uncoated RuO2(110) substrate, ordered monolayer of the amine C8H19N (R-NH2 → RNH2*, R = octyl), 5.1 × 10¹⁴ molecules/cm², 2 per cell by r2SCAN+rVV10 on rev-vdW-DF2 geometries (remark: not checked against measurements; r2SCAN+rVV10's magnetism here may be an artefact) => WF of the uncoated surface 5.61 eV
SiH3 adsorbed on Si-terminated C54-TiSi2(111) precovered with 5.9 I per nm², 1.36 nm² cell by RPBE//rev-vdW-DF2 (remark: the same calculation in rev-vdW-DF2 missed its lab check on clean surfaces; the surface itself rearranges; the layer has a lower arrangement that the search missed) => ΔE_form (ref. SiH4(g) and H2(g)) 0.40 eV, adsorption energy difference from the bare surface (positive if weaker) 0.38 eV
NH3(a) + O(a) → NH2(a) + OH(a) on NiAl(100) (Al-terminated) by RPBE//rev-vdW-DF2 (remark: a lower minimum lies just before the saddle) => Ea relative to separately adsorbed reactants 0.10 eV
TiSi (space group Pnma), Ag migration by the vacancy mechanism, on Si's site, paired with a vacancy of Si, axes b < c < a by PBEsol on r2SCAN geometries (remark: the same calculation in r2SCAN missed its lab check; an upper bound) => Q at fixed vacancy concentration 2.86 eV
a-In-Ga-O (cation ratio In:Ga = 1:2), In atom (bonded to 6 O; 3.01 Å from the defect) at interstitial H (charge +1; as a hydroxyl; nearest metals Ga at 2.4 Å, In at 2.8 Å, Ga at 2.8 Å, In at 3.0 Å and Ga at 3.1 Å) by LAK on r2SCAN geometries (remark: such values missed their lab check, which had only other elements; a learned potential made the glass) => ¹¹⁵In quadrupole coupling C_Q (eQV_zz/h) -338 MHz
Zr(NEtMe)4 adsorbed on fluorinated bixbyite Y2O3(111), with 3.1 bridging F per nm², adsorbed without dissociation, 0.52/nm² by r2SCAN+rVV10 (remark: not checked against measurements) => adsorption energy, negative when adsorption is favourable -2.44 eV
gaseous SiH(NMe2), name: (dimethylamido)hydridosilicon by G0W0@ωB97X-D3(BJ)//ωB97X-D3(BJ) => negative of the energy of occupied level 7 relative to vacuum, counted from the highest, degenerate levels grouped 15.7 eV, negative of the energy of occupied level 8 relative to vacuum, counted from the highest, degenerate levels grouped 16.0 eV, negative of the energy of occupied level 9 relative to vacuum, counted from the highest, degenerate levels grouped 17.4 eV
Co(CH3CH(CH3)NCHCNCH(CH3)CH3)* dissociating to Co* + CH3CH(CH3)NCHCNCH(CH3)CH3* on CoSi2(110) terminated by both Co and Si by rev-vdW-DF2 (remark: an earlier saddle may be higher) => stretched Co-N bond length in the TS geometry (bond breaking) 2.53 Å, ν_imag of the transition state (magnitude, slab frozen) 48 cm-1, Bader charge on the adsorbate in the transition state (net) -1.45 e, ZPE correction to the forward barrier 0.00 eV
a-Ga-Zn-O (cation ratio Ga:Zn = 2:1), 19 O atoms (those within 4 Å of the defect) at an O vacancy with one H 4.1 Å away (charge -1; as H on metal; the missing O was bonded to 2 Ga and 1 Zn; the metals nearest to the vacant site are Zn at 1.3 Å, Ga at 1.4 Å, Ga at 2.5 Å, Ga at 3.3 Å and Ga at 3.7 Å) by r²SCAN (remark: not checked against measurements; a learned potential made the glass; metals trap two of the electrons; includes a lasting rearrangement of the glass; without the cell's charged background, about 0.2 eV higher per unit of positive charge) => average initial-state O 1s core-level binding energy shift relative to the same atoms in the defect-free structure -0.17 eV
a-SiO2, surface OH number density = 4.1 per nm², etch step (*O)Si(OH)3 + H2O(g) + H2O(g) → *OH + H2O(g) + Si(OH)4(g) (H2O breaking the last Si-O back bond, with a second H2O as the proton's relay; once the site has reacted with 1 H2O), initial d(Si–O) = 1.61, 1.62, 1.63, 1.64 Å at one Si site, 1.45 nm² supercell by r2SCAN+rVV10 (remark: not checked against measurements; one patch of a glass that a learned potential made; one site of one small amorphous model; the surface is metastable, as it has a lower form) => total adsorption energy of both molecules before reaction, negative if bound -1.38 eV, ΔE (separated reactants → separated products) 0.82 eV, energy of the separated products relative to the separated reactants, at the most favourable site found 0.75 eV, reaction energy before product desorption, relative to the separated reactants -1.04 eV, ΔE_des for both gaseous products 1.86 eV
4H-carborundum (space group P63mc), Ga–N defect pair (Ga_Si–N_C), 4H polytype, charge 0, on the Si site with 4 C at 1.89 to 1.90 Å and the C site with 4 Si at 1.88 to 1.90 Å, atom: C with 3 Si at 1.85 to 1.86 Å and 1 Ga at 1.97 Å, 2.0 Å from the defect by r2SCAN ΔSCF (remark: such values missed their lab check) => C 1s XPS chemical shift vs. the equivalent site in the defect-free crystal -0.43 eV, C 1s BE shift referenced to the mean over C sites in the pristine host -0.41 eV, initial-state component of the carbon 1s XPS chemical shift, referenced to the same crystallographic site in the defect-free host -0.38 eV, screening contribution to the C 1s binding-energy shift with respect to the corresponding site in the pristine crystal -0.05 eV
AlN (aluminium nitride), Ca–Zn defect pair (Ca_Al–Zn_Al), charge 0, spin 1, about C1 symmetry, nucleus: Zn with 4 N at 1.98 to 2.04 Å, part of the defect, 3.96 Å from the atom with the most spin by DD-PBE0 on HSE06 geometries => CQ(⁶⁷Zn) 22.2 MHz, site spin magnetisation (Voronoi-cell integration) 0.024 electrons
low-density amorphous structure of InGaZnO4 at 4.75 grams per cubic centimetre, Zn atom (bonded to 4 O; to 3 O without the defect; 2.58 Å from the defect) at interstitial H (charge +1; as a hydroxyl; nearest metals Ga at 2.4 Å, Zn at 2.6 Å, In at 2.7 Å, Ga at 3.2 Å and Zn at 3.3 Å) by HSE06 on r2SCAN geometries (remark: such values missed their lab check; a learned potential made the glass; includes a lasting rearrangement of the glass) => C_Q (e²qQ/h) of ⁶⁷Zn -40.2 MHz
cubic PtAl2 (platinum dialuminide) (space group Fm-3m), Nb incorporated on the Al sublattice (Nb_Al) by PBEsol on r2SCAN geometries (remark: not checked against measurements) => dissolution energy of Nb with elemental bulk Nb and Al as reference states 1.51 eV
amorphous oxide with a metal composition of In:Ga:Zn = 5:1:3, O atom (of a hydroxyl; neighbours Zn at 2.02 Å (which has 4 O), Zn at 2.03 Å (4 O), Zn at 2.08 Å (4 O); H at 0.997 Å; 1.0 Å from the defect) at interstitial H (charge +1; as a hydroxyl; nearest metals Zn at 2.3 Å, Zn at 2.4 Å, Zn at 2.6 Å, In at 2.8 Å and Zn at 3.0 Å) by r²SCAN (remark: not checked against measurements; a learned potential made the glass; without the cell's charged background, about 0.2 eV higher per unit of positive charge; with the core hole its sign may differ) => O 1s BE shift (initial state only) vs. mean O BE of the defect-free film 1.02 eV, initial-state chemical shift of the O 1s XPS binding energy from the same atom's defect-free value 1.58 eV
bare Ru(0001), band of the C-H stretch of CH3 bonded to N (the higher in wavenumber of 2 such; 2 modes per cell) at the reacting site before the step NMe2* → MeN=CH2* + H* (earlier: NMe2 is adsorbed alone), 1.0 nm² cell by r2SCAN+rVV10 (remark: not checked against measurements) => surface-normal component of the infrared intensity per cell 52 km/mol
interstitial O near the interface of SiO2 on the polar faces of GaN, 0.8 Å into the amorphous SiO2 from interface 1, the Ga face, (0001), of GaN against SiO2, bonded to 2 Ga + 1 Si at charge +1, bonded to 1 Ga + 1 Si at charge -2 by TASK (remark: one site in one model; shallow levels aren't counted; the defect moves or rebonds away from this site) => stable defect charge at EF − EV = 0, with EV that of GaN 0.00 e, stable charge state for the Fermi level at the GaN conduction band minimum -2 e
vacancy-compensated Ba-doped Pca2₁ ZrO2, Ba on 6.25% of cation sites and vacancies on 3.12% of O sites, (001) film, 0% biaxial strain, one Zr30Ba2O62 SQS, lowest-barrier unconstrained switching path found, 32 f.u. by r²SCAN (remark: not checked against measurements) => ΔEsw (switching barrier) 28.5 meV per formula unit
Cu2Al3 (space group P-3m1), free-standing 0.56 nm diameter [2-1-10] nanowire, 7 atoms per repeat, as Al4Cu3 by PBEsol on rescaled r2SCAN geometries (remark: this method missed its lab check on elements' work functions) => work function Φ 4.27 eV
Rh at the Σ7 (321)[-111] symmetric tilt grain boundary in bcc Mo, 1 solute atom per 0.93 nm² by RPBE (remark: the same calculation in r2SCAN missed its lab check) => segregation energy at the preferred site with respect to the substitutional position in bulk Mo (negative = exothermic) -1.10 eV
InN (indium mononitride), Sr incorporated on the In sublattice (Sr_In) by r2SCAN with HSE06 band edges (remark: an unsure finite-size correction; may be too deep; this method missed its lab check) => trap level Et − Ev (0/1−) 0.56 eV, trap depth Ec − Et (0/1−) 0.12 eV
SiBr2Cl* on Si-terminated HfSi(210) (cell axes b < c < a) by rev-vdW-DF2 (remark: some starts fell apart, so it may be short-lived) => Bader charge on the adsorbate (net) -0.79 e, ΔWF on adsorption, 1.07 nm² per adsorbate 0.48 eV, highest-frequency harmonic mode of the adsorbate 485 cm-1
Si0.5Ge0.5(100), with OH on each dimer's Si and H on its Ge, on alternate sides of the row, band of the antisymmetric Hf-Cl stretch of Cl bonded to Hf (mixed with the motion of the slab's own bonds; 2 modes per cell) at the reacting site after the step O-H* + HfCl4 → O-HfCl3* + HCl, cell area 1.2 nm² by r2SCAN+rVV10 (remark: one random arrangement of the alloy; the product may have lower forms; less sure, as it couples to atoms that were held) => intensity-weighted mean harmonic frequency 387 cm-1, harmonic freq. (deuterated, H → D) 388 cm-1
amorphous Ga2O3 (a-Ga2O3), O atom (bonded to 3 Ga; 3.09 Å from the defect) (the lower in coupling of 2 such) at interstitial H (charge -1; as a hydroxyl; nearest metals Ga at 2.4 Å, Ga at 2.5 Å, Ga at 2.7 Å, Ga at 2.9 Å and Ga at 3.2 Å) by LAK on r2SCAN geometries (remark: such values missed their lab check; a learned potential made the glass; metals trap two of the electrons; includes a lasting rearrangement of the glass) => ¹⁷O quadrupolar coupling constant C_Q 5.11 MHz
V_Si near the interface of HfO2 over SiO2 on Si0.75Ge0.25(001) biaxially strained to Si, distance into Si0.75Ge0.25 from interface 4 of 4.5 Å, interface 4 being the lower (001) face of Si0.75Ge0.25 against SiO2, neighbours 1 Ge + 3 Si by TASK (remark: one site in one model; one charge is only metastable; includes a wider rearrangement of the stack; not converged with the cell's size; the same calculation in HSE06 missed its lab check) => thermodynamic charge transition level ε(+2/+1) referenced to the Si0.75Ge0.25 valence band maximum -0.50 eV, thermodynamic charge transition level ε(+1/0) referenced to the Si0.75Ge0.25 valence band maximum -0.20 eV
gas-phase dissociative ionization e⁻ + SbH2(OtBu) → SbH(OtBu)⁺ + H + 2 e⁻ by CCSD(T)//ωB97X-D3(BJ) (remark: not checked against measurements) => thermodynamic threshold (T = 0 K) 10.07 eV
AuAl2 (space group Fm-3m), fluorite-type structure, in shear on (001) along [110], other stresses relaxed by RPBE (remark: not checked against measurements; in r2SCAN an instability sets in before the peak) => engineering shear strain at peak shear stress 21 %
amorphous Ga-Zn oxide (Ga:Zn = 1:2), O atom (bonded to 5 Zn; to 4 Zn without the defect; 2.49 Å from the defect) at interstitial H (charge -1; as H on metal; nearest metals Zn at 1.6 Å, Zn at 1.7 Å, Zn at 2.0 Å, Zn at 2.7 Å and Zn at 3.4 Å) by HSE06 on r2SCAN geometries (remark: such values missed their lab check; a learned potential made the glass; usually not the lowest form at this charge; the sign means little, as η is near 1) => ¹⁷O quadrupolar coupling constant C_Q -1.22 MHz
c(4×4)β reconstruction of clean AlAs(001), reaction H2(g) → H* + H* (dissociative adsorption) at the two atoms of one dimer (bare As and bare As), central member of a block of dimers, supercell area 1.28 nm² by transition-state theory on RPBE//r2SCAN+rVV10 (remark: r2SCAN+rVV10 missed its lab check on barriers) => log10(rate/s⁻¹) per free site from the gas at 1 Torr, 400 °C -12.4, log10(rate/s⁻¹) per free site from the gas at 1 Torr, 550 °C -9.4, log10(rate/s⁻¹) per free site from the gas at 1 Torr, 700 °C -7.3
hafnium diffusion in bulk face-centered cubic iridium by RPBE (remark: the same calculation in r2SCAN missed its lab check) => Arrhenius activation energy for diffusion, including any point-defect formation term 3.91 eV
O interstitial in 3:2:1 (In:Ga:Zn) amorphous In-Ga-Zn oxide, at a site where it rests at charge 0 as a peroxide ion, with O bonded to Ga at 1.89 Å, Ga at 2.06 Å, and O bonded to Ga at 2.08 Å, In at 2.15 Å, In at 2.34 Å by HSE06 (remark: a learned potential made the glass; not checked against measurements, and a related check on crystals missed; a single hole may be bound too weakly; one site in one model) => effective correlation energy U_eff -0.82 eV
monoclinic zirconium(IV) oxide (space group P21/c), interstitial F (F_i), charge state -1, C1 symmetry by r²SCAN => d_min(F–Zr) at the defect (72-atom host supercell, 1 k-point) 2.172 Å, total spin magnetic moment 0 μ_B